Simulation summary

- NH2N(a) → NH2(a) + N(a) on the Mo(111) facet: optB88-vdW//rev-vdW-DF2 (remark: the same calculation in rev-vdW-DF2 missed its lab check) activation barrier from the adsorbed reactant 0.25 eV
- a-InGaZnO (In:Ga:Zn = 1:3:2), Ga atom (bonded to 4 O; 3.16 Å from the defect) at an O vacancy (charge +2; the missing O was bonded to 2 Ga and 1 Zn; nearest metals Ga at 2.3 Å, Zn at 2.7 Å, Ga at 3.2 Å, Ga at 3.4 Å and Zn at 3.5 Å): HSE06 on r²SCAN geometries (remark: such values missed their lab check; a learned potential made the glass) quadrupole coupling C_Q of ⁷¹Ga 32.7 MHz
- W (tungsten) [Im-3m], hop of a single Ni impurity into an adjacent W vacancy, 2.74 Å hop along (0.5, 0.5, 0.5) in fractional coordinates: r²SCAN + a wind-force scattering model (remark: this method missed its lab check; not relaxed in its magnetic state; its sign is often wrong in transition metals) electron-wind coefficient K, the wind's effective charge times the resistivity (negative if pushed along the electron flow) (current along the jump) -244 μΩ cm
- amorphous Al2O3 with 7.2×10¹⁴ OH/cm², reaction [C5H7O2]* + Ru(tmm)(CO)3 → [C5H7O2]Ru(tmm)(CO)2* + CO (Ru(tmm)(CO)3 = tricarbonyl(trimethylenemethane)ruthenium) at a full inhibitor layer of acetylacetone (enol) (bound by Hacac + OH* → C5H7O2* + H2O; 3.6 per nm²), 1.11 nm² supercell: r²SCAN+rVV10 (remark: not checked against measurements; one patch of a glass that a learned potential made; the slab has a lower form) reaction energy (from the separated reactants to the adsorbed products) 1.06 eV, reaction energy (from the separated reactants to the separated products) 1.08 eV